| Compound | Symmetry | Case | Method | Remark | Result |
|---|---|---|---|---|---|
| adsorbate-free monoclinic ZrO$_2$($\bar{1}$11) surface | - | ordered monolayer of the thiol C4H10S (R-SH → RS* + H*, R = butyl, H* on a surface anion), grafting density 2.25 molecules/nm², 1 per simulation cell | rev-vdW-DF2 | - | N$_{gauche}$ in the tails 0 per cell; number of adsorbate–surface bonds averaged over the molecules 2 per molecule; average S–Zr bond length (molecule–surface) 2.75 Å |
| ZnInGaO4 | R3m | B on Ga's site, ordered model, charge +2, B relaxed off the site, no free-carrier scattering, 1e20 defects/cm³ | r2SCAN + T-matrix and Boltzmann transport | this method missed its lab check on dopants that give free carriers; the real, disordered material conducts heat much less well | average inverse relaxation time for phonon-defect scattering at 0.5 THz (mass term only) 0.0040 ns⁻¹; average inverse relaxation time for phonon-defect scattering at 1 THz (mass term only) 0.059 ns⁻¹; average inverse relaxation time for phonon-defect scattering at 1.5 THz (mass term only) 0.29 ns⁻¹; average inverse relaxation time for phonon-defect scattering at 2 THz (mass term only) 0.81 ns⁻¹; average inverse relaxation time for phonon-defect scattering at 3 THz (mass term only) 1.4 ns⁻¹; average inverse relaxation time for phonon-defect scattering at 4 THz (mass term only) 4.0 ns⁻¹ |
| gaseous Hf(CH3)(NH2)Cp2 | - | - | ωB97X-D3(BJ) | - | μ 1.61 D |
| 1H-MoS$_2$ monolayer, free-standing, with two side-by-side S vacancies in the upper S plane and one Ru atom | - | - | RPBE on r2SCAN+rVV10 geometries | the same calculation in r2SCAN+rVV10 missed its lab check | E$_{bind}$ at the most favourable binding site, free-atom reference, positive when bound 4.31 eV; relative energy of the permeation transition state (reference: isolated atom) -1.45 eV; energy change from an adatom on the pristine sheet to the most stable site -2.05 eV; energy of the penetration transition state referenced to the adatom on the pristine sheet 0.81 eV |
| bixbyite In$_2$O$_3$(111) hydroxylated to 3.4 bridging OH groups per nm² | - | band of the O-H stretch of OH bonded to two In (one mode per cell) at the reacting site before the step O-H* + HfCl4 → O-HfCl3* + HCl, 1.8 nm² per periodic cell | DFT-PBEsol | not checked against measurements; rough, from few k-points | IR intensity per cell summed over both in-plane directions 0.4 km/mol |
| hexafluoroacetylacetone (enol) adsorbed on amorphous SiO2 with 4.1 Si-CH3 per nm² | - | coverage 0.69 per nm², intact | r2SCAN+rVV10 | one small patch, and a learned potential made the glass; at best metastable, as a reacted form is lower in r2SCAN+rVV10 | net Bader charge of the adsorbate -0.04 e; vacuum level shift upon adsorption 0.08 eV |
| Ge (germanium) | - | Re substitutional, experimental lattice constants, q = -1 | DFT-r2SCAN | - | mean Bader charge on 4 Ge atoms at 2.4 Å from the defect centre 0.03 e; mean Bader charge on 12 Ge atoms at 4.0 Å from the defect centre -0.01 e |
| gas-phase reaction Zr(OMe)4 + HF → ZrF(OMe)3 + MeOH | - | - | transition-state theory on r2SCAN-D4//PBE0-D3(BJ) | not checked against measurements; the saddle lies below the separated products; the reactants first form a complex; the barrier from the reactants' complex may be much higher; at the collision or kT/h limit | log10 of the pseudo-first-order rate coefficient (s⁻¹) at 300 °C under 100 Pa of the co-reactant 6.9; log10 of the pseudo-first-order rate coefficient (s⁻¹) at 400 °C under 100 Pa of the co-reactant 6.9 |
| clean W(110) surface | - | Cl atom (in Cl2Si; bonded to Si, and to W of the surface) of reacted Si2Cl6 (split into ClSi (on W), Cl2Si (on W) and 3 × Cl (on W)), surface concentration Γ = 0.88 nm⁻² | PBEsol ΔSCF on r2SCAN+rVV10 geometries | its lab check passed, but had no case like this; other products may be lower | binding energy E$_b$ of the chlorine 2p3/2 level with respect to the Fermi energy after calibration to one experimental line 198.67 eV |
| amorphous In-Ga oxide (In:Ga = 1:1) | - | In atom (neighbours O at 2.05, 2.14, 2.16, 2.19, 2.22 and 2.24 Å; nearest metal Ga at 2.91 Å; 3.42 Å from the defect) at an O vacancy (charge +2; the missing O was bonded to 1 In and 2 Ga; nearest metals Ga at 1.8 Å, In at 2.3 Å, Ga at 2.7 Å, Ga at 2.8 Å and In at 3.2 Å) | HSE06 on r2SCAN geometries | such values missed their lab check, which had only other elements; a learned potential made the glass; includes a lasting rearrangement of the glass | ¹¹⁵In quadrupole coupling C_Q (eQV_zz/h) -225 MHz; electric-field-gradient (EFG) asymmetry η 0.59 |
| aniline adsorbed on GaN(0001), with OH on three in four of the top Ga atoms and H2O on the rest | - | adsorbed without dissociation, 0.95/nm² | HSE06-D3//r2SCAN+rVV10 | not checked against measurements; the slab has an unscreened polarization field; the surface is metastable, as it has a lower form; at best metastable, as a reacted form is lower in r2SCAN+rVV10 | adsorption energy (negative if bound) -0.77 eV |
| the aqueous conversion of [Cu(C7H6N2)(H2O)2]⁺ (distorted T-shaped, singlet, ligand bound by 1 ring N, protonated at ring N) to [Cu(C7H6N2)(H2O)]⁺ (linear, singlet, ligand bound by 1 ring N, protonated at ring N) | - | balanced by liquid water; ligand, in any protonation state: benzimidazole | LC-ωPBE-D3(BJ)/SMD//B3LYP-D4 with no outer waters | not checked against measurements | change in standard Gibbs free energy at 25 °C -4.7 kJ mol⁻¹ |